Relaxed structures from a DFT study of Ge on As's site at the perfect screw dislocation in GaAs (F-43m)

They can include metastable forms and reference structures, such as a clean host or a free molecule. Learned potentials proposed many of the starting structures, and made any amorphous part.

The defect in the dipole's cell (As287Ga288Ge, charge -1), relaxed in r2SCAN:
576
Lattice="21.2493 -19.6576 2.0034 20.655 19.6576 -2.0062 0 0 16.0337" pbc="T T T"
Ga 30.107 10.232 -0.971
As 27.776 9.467 -0.755
Ga 13.842 6.887 -0.674
As 13.847 9.338 -0.741
As 25.468 6.18 -0.563
Ga 16.159 10.177 -0.594
Ga 23.126 10.26 -0.568
As 16.157 12.631 -0.558
Ga 25.43 13.559 -0.593
As 18.513 6.123 -0.504
Ga 20.824 6.963 -0.487
As 20.812 9.419 -0.529
As 23.115 12.717 -0.507
Ga 18.464 13.475 -0.471
Ga 18.543 3.67 -0.361
As 18.441 15.928 -0.323
Ga 20.739 16.783 -0.294
Ga 40.734 0.401 0.029
As 20.666 19.232 -0.028
Ga 5.789 0.485 0.111
Ga 30.019 0.526 0.308
As 25.702 -3.656 0.381
Ga 14.122 -2.955 0.38
As 5.688 2.924 0.384
Ga 35.97 3.6 0.433
Ga 28.02 -2.809 0.455
As 33.667 2.723 0.607
Ga 8.003 3.699 0.618
As 11.853 -3.882 0.692
As 8.01 6.164 0.731
As 30.406 -6.941 0.833
Ga 11.81 -6.298 0.772
Ga 31.288 6.952 0.905
As 10.337 9.403 0.981
As 31.291 9.412 0.983
As 9.459 -6.969 1.119
Ga 10.331 6.943 1.061
Ga 32.716 -6.141 1.201
As 28.942 6.25 1.216
Ga 12.669 10.176 1.212
As 32.699 -3.662 1.292
As 12.728 2.784 1.329
Ga 28.961 3.824 1.289
Ga 26.616 10.281 1.292
As 15.02 6.088 1.376
Ga 24.306 6.996 1.448
As 17.327 9.376 1.427
As 24.297 9.454 1.421
As 26.616 12.743 1.363
Ga 14.982 13.45 1.432
Ga 7.041 -2.766 1.527
Ga 15.033 3.632 1.521
As 21.993 6.155 1.525
Ga 17.335 6.921 1.477
Ga 19.639 10.216 1.477
As 19.628 12.671 1.528
Ga 21.936 13.514 1.523
As 4.74 -3.638 1.584
Ga 35.03 -2.926 1.586
As 26.667 2.904 1.577
As 10.712 -0.567 1.658
As 19.712 2.85 1.68
Ga 22.016 3.698 1.665
As 21.901 15.967 1.681
As 34.883 -0.48 1.9
Ga 12.946 0.37 1.916
Ga 26.614 0.433 1.896
As 17.502 -0.453 2.022
As 24.342 -0.397 1.981
Ga 2.285 0.44 2.005
Ga 19.796 0.403 1.968
Ga 37.208 0.37 2.005
As 6.959 -0.331 2.094
As 20.007 -16.806 2.294
Ga 22.308 -15.952 2.308
As 22.198 -3.692 2.284
Ga 17.57 -2.904 2.272
Ga 24.502 -2.837 2.32
As 22.284 -13.498 2.444
As 19.922 -6.989 2.44
Ga 22.233 -6.144 2.442
As 15.269 -3.752 2.402
As 37.166 2.812 2.389
Ga 4.533 3.733 2.406
Ga 17.621 -12.747 2.492
Ga 24.595 -12.659 2.516
As 17.618 -10.287 2.543
As 24.594 -10.202 2.545
Ga 19.931 -9.445 2.491
Ga 15.279 -6.206 2.538
As 15.307 -13.589 2.592
As 26.913 -6.902 2.601
As 29.27 -3.622 2.604
Ga 10.611 -2.913 2.611
Ga 26.908 -9.356 2.676
As 9.176 3.014 2.72
Ga 32.476 3.63 2.741
Ga 12.965 -9.478 2.76
As 12.968 -7.027 2.773
Ga 29.246 -6.09 2.779
As 32.475 6.1 2.838
Ga 30.032 0.603 2.893
Ga 30.112 10.247 3.04
Ga 9.077 0.61 3.066
As 11.524 6.109 3.135
As 33.921 -7.032 3.202
Ga 8.289 -6.099 3.188
Ga 11.525 3.643 3.228
As 30.127 3.009 3.255
Ga 13.844 6.917 3.336
Ga 27.783 7.01 3.273
As 13.834 9.376 3.268
As 27.783 9.467 3.268
As 8.315 -3.628 3.361
Ga 31.572 -2.908 3.358
As 25.468 6.186 3.447
Ga 16.154 10.189 3.413
Ga 23.123 10.252 3.441
As 16.146 12.644 3.45
Ga 25.427 13.551 3.407
As 18.506 6.111 3.504
Ga 20.818 6.956 3.519
As 20.81 9.412 3.479
As 23.114 12.708 3.5
Ga 18.456 13.483 3.538
As 36.222 -3.755 3.571
Ga 3.544 -2.832 3.648
As 16.219 2.809 3.585
Ga 18.531 3.656 3.649
Ga 25.493 3.729 3.565
Ga 38.52 -2.907 3.698
As 23.187 2.887 3.687
As 18.427 15.937 3.688
Ga 20.727 16.79 3.718
As 38.453 -0.455 3.947
As 27.912 -0.331 3.881
As 3.39 -0.393 3.99
As 20.959 -0.424 3.995
Ga 16.264 0.371 3.965
Ga 23.238 0.437 3.966
Ga 40.744 0.4 4.001
As 20.64 19.239 3.992
As 13.935 -0.483 4.067
Ga 5.656 0.441 4.075
Ga 33.893 0.359 4.055
As 23.481 -16.77 4.287
Ga 18.821 -16.002 4.33
As 18.737 -3.727 4.29
Ga 21.037 -2.873 4.259
As 31.657 -0.568 4.322
Ga 18.76 -6.181 4.438
As 25.694 -3.637 4.387
Ga 14.078 -2.927 4.387
Ga 28 -2.766 4.444
As 5.71 2.909 4.394
As 18.799 -13.544 4.475
As 25.762 -13.472 4.527
Ga 21.11 -12.698 4.457
As 21.104 -10.241 4.497
Ga 23.419 -9.398 4.532
As 16.452 -7.023 4.527
As 23.411 -6.941 4.472
Ga 35.977 3.626 4.459
Ga 14.142 -12.766 4.643
Ga 16.455 -9.478 4.564
Ga 25.728 -6.096 4.561
As 33.675 2.779 4.647
Ga 28.075 -12.651 4.697
As 14.144 -10.312 4.713
As 28.077 -10.199 4.703
As 11.744 -3.662 4.678
Ga 7.998 3.835 4.678
As 30.413 -6.965 4.849
Ga 11.758 -6.147 4.773
As 7.988 6.256 4.755
Ga 30.404 -9.418 4.933
Ga 31.282 6.935 4.908
As 10.34 9.413 4.992
As 31.287 9.399 4.985
As 9.45 -6.945 5.136
Ga 10.335 6.957 5.068
Ga 32.766 -6.293 5.202
As 28.958 6.166 5.236
As 32.803 -3.879 5.284
Ga 12.668 10.184 5.253
Ga 26.604 10.292 5.296
As 12.721 2.735 5.368
Ga 28.959 3.698 5.351
As 15.014 6.072 5.379
As 17.325 9.374 5.431
As 24.293 9.449 5.43
As 26.6 12.744 5.374
Ga 7.061 -2.809 5.501
Ga 15.03 3.608 5.536
As 21.987 6.156 5.533
Ga 17.33 6.915 5.484
Ga 24.299 6.991 5.458
Ga 19.639 10.216 5.483
As 19.631 12.673 5.531
Ga 14.981 13.446 5.453
Ga 21.942 13.519 5.528
As 4.747 -3.654 5.584
Ga 35.074 -2.958 5.593
As 26.642 2.92 5.587
Ga 9.041 0.557 5.672
As 19.711 2.85 5.685
Ga 22.015 3.702 5.668
As 21.913 15.975 5.681
As 35.134 -0.508 5.936
Ga 19.778 0.4 5.943
Ga 26.744 0.476 5.865
As 17.496 -0.462 5.969
As 6.834 -0.388 6.025
As 24.434 -0.38 5.984
Ga 2.278 0.439 6.048
Ga 37.375 0.371 6.019
Ga 12.851 0.33 6.131
As 20.005 -16.809 6.297
Ga 22.306 -15.961 6.31
As 22.208 -3.683 6.299
Ga 17.56 -2.91 6.266
Ga 24.512 -2.823 6.337
As 22.285 -13.505 6.45
As 15.261 -3.762 6.382
As 37.191 2.807 6.392
Ga 4.529 3.73 6.388
Ga 17.626 -12.737 6.504
Ga 24.596 -12.662 6.525
Ga 19.934 -9.439 6.502
As 19.926 -6.983 6.453
Ga 15.276 -6.216 6.533
Ga 22.238 -6.138 6.454
As 15.313 -13.571 6.613
As 17.621 -10.279 6.556
As 24.589 -10.208 6.552
As 26.901 -6.927 6.604
As 29.227 -3.649 6.586
Ga 12.959 -9.484 6.733
Ga 26.908 -9.383 6.679
As 12.958 -7.028 6.72
As 9.171 2.871 6.652
Ga 29.224 -6.105 6.779
Ga 10.609 -3.014 6.825
Ga 32.427 3.634 6.793
As 31.636 -0.583 6.927
As 32.458 6.102 6.853
Ga 30.107 10.233 7.045
As 10.697 -0.589 7.082
As 11.509 6.103 7.138
Ga 8.268 -6.106 7.209
Ga 31.57 -3.011 7.178
Ga 11.48 3.641 7.204
Ga 27.771 7.027 7.246
As 33.915 -7.026 7.271
As 30.116 2.865 7.329
Ga 13.841 6.89 7.341
As 13.845 9.342 7.273
As 27.774 9.473 7.259
As 8.272 -3.649 7.402
Ga 16.158 10.179 7.422
Ga 23.126 10.26 7.45
Ga 25.43 13.559 7.424
As 18.513 6.123 7.513
As 25.466 6.181 7.452
Ga 20.824 6.964 7.53
As 20.812 9.42 7.489
As 16.154 12.633 7.459
As 23.115 12.718 7.511
Ga 18.462 13.476 7.546
As 36.215 -3.761 7.609
Ga 3.56 -2.825 7.649
As 16.243 2.816 7.601
Ga 25.485 3.724 7.6
Ga 38.512 -2.91 7.72
As 23.176 2.887 7.693
Ga 18.543 3.67 7.656
As 18.44 15.929 7.693
Ga 20.737 16.784 7.722
Ga 33.801 0.315 7.871
Ga 23.224 0.435 7.937
As 38.459 -0.463 8.015
As 3.487 -0.381 8.003
As 20.928 -0.421 7.987
As 27.786 -0.395 7.959
Ga 16.429 0.38 7.969
Ga 40.734 0.399 8.038
As 20.663 19.233 7.986
As 14.187 -0.504 8.055
Ga 5.789 0.484 8.128
As 23.473 -16.768 8.299
Ga 18.832 -15.993 8.339
As 18.721 -3.722 8.296
Ga 21.023 -2.87 8.263
Ga 18.75 -6.177 8.446
As 25.695 -3.658 8.396
Ga 14.122 -2.954 8.397
Ga 29.988 0.562 8.369
As 5.688 2.924 8.401
As 18.806 -13.54 8.482
As 25.764 -13.472 8.538
Ga 21.115 -12.698 8.463
As 21.106 -10.244 8.504
Ga 23.418 -9.403 8.541
As 16.438 -7.016 8.537
As 23.408 -6.949 8.481
Ga 28.013 -2.818 8.492
Ga 35.971 3.6 8.454
Ga 16.444 -9.474 8.574
Ga 25.723 -6.11 8.568
As 33.666 2.728 8.63
Ga 8.003 3.699 8.635
Ga 14.128 -12.752 8.657
Ga 28.071 -12.629 8.741
As 14.123 -10.286 8.722
As 28.076 -10.182 8.729
As 11.853 -3.881 8.709
As 8.009 6.164 8.748
Ga 11.811 -6.297 8.789
Ga 30.41 -9.407 8.945
As 30.404 -6.947 8.853
Ga 31.288 6.953 8.925
As 10.337 9.403 8.999
As 31.291 9.413 9
As 9.46 -6.968 9.136
Ga 10.33 6.944 9.079
Ga 32.714 -6.143 9.218
As 28.937 6.266 9.227
Ga 12.668 10.178 9.228
As 32.69 -3.673 9.325
As 12.728 2.785 9.347
Ga 28.949 3.844 9.298
Ga 26.617 10.281 9.31
As 15.019 6.09 9.392
As 17.326 9.378 9.444
As 24.297 9.454 9.438
As 26.616 12.743 9.381
Ga 14.979 13.453 9.448
Ga 7.04 -2.766 9.544
Ga 15.033 3.633 9.537
As 21.993 6.154 9.542
Ga 17.334 6.922 9.493
Ga 24.306 6.997 9.465
Ga 19.638 10.217 9.494
As 19.626 12.672 9.545
Ga 21.934 13.515 9.54
As 4.739 -3.638 9.602
Ga 35.022 -2.924 9.601
As 26.664 2.904 9.591
As 10.712 -0.567 9.676
As 19.713 2.85 9.698
Ga 22.017 3.698 9.683
As 21.899 15.967 9.698
As 34.906 -0.483 9.926
Ga 12.946 0.37 9.933
Ga 26.603 0.43 9.906
As 17.503 -0.453 10.039
As 24.332 -0.399 9.992
Ga 2.283 0.439 10.021
Ga 19.797 0.402 9.985
Ga 37.218 0.368 10.016
As 6.958 -0.331 10.112
As 20.006 -16.808 10.31
Ga 22.307 -15.954 10.324
As 22.194 -3.693 10.3
Ga 17.571 -2.904 10.289
Ga 24.498 -2.839 10.336
As 15.269 -3.752 10.419
As 37.166 2.811 10.409
Ga 4.532 3.732 10.423
As 22.282 -13.5 10.461
Ga 17.62 -12.747 10.51
Ga 24.592 -12.663 10.532
Ga 19.93 -9.446 10.508
As 19.92 -6.99 10.457
Ga 22.23 -6.145 10.459
As 15.306 -13.588 10.61
As 17.617 -10.288 10.56
As 24.59 -10.207 10.561
As 26.905 -6.912 10.617
Ga 15.279 -6.206 10.555
As 29.268 -3.637 10.608
Ga 10.612 -2.913 10.628
Ga 26.902 -9.362 10.693
As 9.176 3.014 10.737
Ga 12.965 -9.477 10.777
As 12.969 -7.026 10.79
Ga 29.232 -6.091 10.792
Ga 32.472 3.628 10.78
As 32.476 6.1 10.855
Ga 30.051 0.618 10.961
Ga 9.076 0.61 11.083
Ga 30.112 10.248 11.057
As 33.919 -7.032 11.221
Ga 8.289 -6.099 11.205
Ga 11.525 3.643 11.245
As 11.524 6.11 11.152
As 30.113 3.031 11.255
Ga 27.784 7.009 11.293
As 13.833 9.378 11.286
As 27.783 9.467 11.287
As 8.315 -3.628 11.378
Ga 31.564 -2.846 11.374
Ga 13.843 6.919 11.353
Ga 16.153 10.192 11.43
Ga 25.426 13.55 11.425
As 18.506 6.112 11.521
As 25.469 6.186 11.464
Ga 20.819 6.956 11.536
As 20.809 9.412 11.496
Ga 23.123 10.252 11.458
As 16.144 12.646 11.467
As 23.114 12.708 11.516
As 36.219 -3.753 11.587
As 16.22 2.81 11.601
Ga 25.495 3.729 11.58
Ga 18.454 13.485 11.556
Ga 38.516 -2.905 11.714
Ga 3.543 -2.833 11.665
As 23.189 2.887 11.705
Ga 18.532 3.656 11.666
As 18.425 15.94 11.705
Ga 20.725 16.791 11.736
As 27.898 -0.324 11.885
As 38.456 -0.454 11.965
As 3.387 -0.393 12.008
As 20.961 -0.424 12.013
Ga 16.265 0.371 11.982
Ga 23.241 0.436 11.983
Ga 40.745 0.4 12.018
As 20.637 19.24 12.012
As 13.936 -0.482 12.085
Ga 33.874 0.34 12.082
Ga 5.653 0.441 12.092
As 23.48 -16.77 12.304
Ga 18.819 -16.002 12.347
As 18.737 -3.727 12.308
Ga 21.038 -2.873 12.277
Ge 31.666 -0.555 12.293
As 25.695 -3.637 12.401
Ga 14.078 -2.927 12.404
Ga 28.002 -2.76 12.44
As 5.709 2.909 12.41
As 18.799 -13.544 12.492
As 25.761 -13.472 12.543
Ga 21.11 -12.698 12.474
As 21.104 -10.241 12.514
Ga 23.418 -9.399 12.549
As 16.452 -7.022 12.544
As 23.41 -6.942 12.488
Ga 18.761 -6.181 12.455
Ga 35.978 3.637 12.479
Ga 16.456 -9.477 12.581
Ga 25.726 -6.095 12.575
Ga 14.142 -12.764 12.662
Ga 28.075 -12.65 12.714
As 14.145 -10.31 12.73
As 28.077 -10.2 12.719
As 11.744 -3.662 12.695
As 33.69 2.779 12.672
Ga 7.997 3.835 12.695
Ga 11.759 -6.147 12.79
As 7.988 6.257 12.772
Ga 30.403 -9.413 12.949
As 30.415 -6.962 12.861
Ga 31.284 6.936 12.925
As 10.34 9.415 13.008
As 31.288 9.399 13.003
Ga 10.334 6.959 13.085
As 9.451 -6.945 13.153
Ga 32.77 -6.289 13.227
As 32.805 -3.886 13.289
As 28.962 6.162 13.256
Ga 12.669 10.182 13.275
Ga 26.605 10.289 13.315
As 12.721 2.735 13.384
Ga 28.964 3.692 13.369
As 15.014 6.072 13.396
As 17.325 9.374 13.447
As 24.293 9.448 13.447
As 26.6 12.742 13.392
Ga 7.06 -2.809 13.518
As 21.988 6.155 13.55
Ga 17.33 6.916 13.501
Ga 24.301 6.99 13.476
Ga 19.639 10.216 13.499
As 19.631 12.673 13.547
Ga 14.982 13.448 13.473
Ga 21.942 13.519 13.544
As 4.746 -3.654 13.601
Ga 35.064 -2.955 13.61
As 26.645 2.921 13.604
Ga 15.03 3.609 13.553
Ga 9.041 0.557 13.689
As 19.712 2.85 13.702
Ga 22.017 3.701 13.685
As 21.912 15.975 13.698
Ga 26.744 0.476 13.872
As 17.498 -0.462 13.986
As 35.15 -0.506 13.954
As 6.833 -0.388 14.041
As 24.436 -0.38 14.004
Ga 19.781 0.4 13.962
Ga 37.38 0.37 14.043
Ga 12.851 0.329 14.148
Ga 2.275 0.439 14.066
As 20.005 -16.809 14.314
Ga 22.306 -15.96 14.327
As 22.211 -3.681 14.317
Ga 17.561 -2.909 14.284
As 15.261 -3.761 14.399
Ga 24.517 -2.824 14.351
As 37.194 2.809 14.408
Ga 4.529 3.731 14.404
As 22.286 -13.504 14.467
Ga 17.629 -12.731 14.521
Ga 24.596 -12.661 14.541
Ga 19.937 -9.436 14.519
As 19.928 -6.98 14.471
Ga 15.276 -6.215 14.55
Ga 22.24 -6.136 14.471
As 15.32 -13.562 14.631
As 17.625 -10.274 14.573
As 24.59 -10.207 14.568
As 26.904 -6.924 14.618
As 29.236 -3.641 14.59
Ga 26.909 -9.38 14.694
As 12.959 -7.027 14.737
As 9.171 2.87 14.669
Ga 12.96 -9.483 14.751
Ga 29.226 -6.096 14.788
Ga 10.609 -3.014 14.842
Ga 32.44 3.634 14.796
As 31.639 -0.572 14.88
As 32.459 6.103 14.871
As 10.696 -0.589 15.098
Ga 8.268 -6.107 15.226
Ga 31.581 -2.983 15.173
Ga 11.48 3.641 15.22
As 11.509 6.103 15.155
As 33.918 -7.03 15.293
Ga 27.776 7.019 15.267
As 8.272 -3.65 15.418
As 30.129 2.858 15.352
As 36.216 -3.759 15.624
As 16.243 2.816 15.617
Ga 25.488 3.723 15.617
Ga 38.511 -2.909 15.74
Ga 3.56 -2.824 15.666
As 23.179 2.887 15.711
Ga 33.772 0.303 15.863
As 38.458 -0.462 16.042
As 3.486 -0.38 16.02
As 20.932 -0.42 16.007
As 27.792 -0.388 15.979
Ga 16.428 0.38 15.986
Ga 23.229 0.435 15.958
As 14.187 -0.504 16.072
As 23.473 -16.767 16.316
As 18.723 -3.72 16.313
Ga 21.026 -2.869 16.28
Ga 18.833 -15.991 16.356
As 18.808 -13.538 16.499
Ga 21.116 -12.696 16.48
As 21.108 -10.241 16.521
As 23.412 -6.947 16.498
Ga 18.751 -6.176 16.463
As 25.764 -13.47 16.555
Ga 16.445 -9.472 16.591
Ga 23.421 -9.401 16.558
As 16.439 -7.014 16.554
Ga 25.728 -6.108 16.583
Ga 14.128 -12.749 16.673
As 14.124 -10.284 16.739
As 28.078 -10.179 16.745
Ga 28.072 -12.627 16.757
Ga 30.411 -9.403 16.961
